First-principles data

Compound	Case	Method	Remark	Result
the 180° domain wall on (010) in polar orthorhombic (Pca21) HfO2	with the tetragonal pattern reversed and the polar layers in register, which is locally Pbca, at -3% biaxial strain across the polar axis	LDA on r2SCAN+rVV10 geometries	not checked against measurements	domain-wall energy -95.3 mJ/m²; coherent wall-motion barrier per step with O passing through the cation plane 212.8 mJ/m²
head-to-tail 90° domain wall on (101) in tetragonal PbTiO3	-	r2SCAN	not checked against measurements	domain-wall energy 110.2 mJ/m²; areal energy barrier for rigid domain-wall motion by one step 52.1 mJ/m²; difference in polarization between the domains on either side of the wall 177.0 μC/cm²
180° domain wall on the (10-10) plane in wurtzite AlN	the zigzag inversion boundary IDB*, at +5% biaxial strain across the polar axis	LDA on r2SCAN+rVV10 geometries	not checked against measurements	domain-wall energy 196.2 mJ/m²; areal energy barrier for rigid domain-wall motion by one step 265.8 mJ/m²
180° DW on (010) in o-Hf₀.₉₆₄La₀.₀₁₈Ta₀.₀₁₈O₂ (Pca21)	with the tetragonal pattern reversed and the polar layers in register, which is locally Pbca, one random arrangement of 168 sites	r2SCAN+rVV10	not checked against measurements	domain-wall energy -30 mJ/m²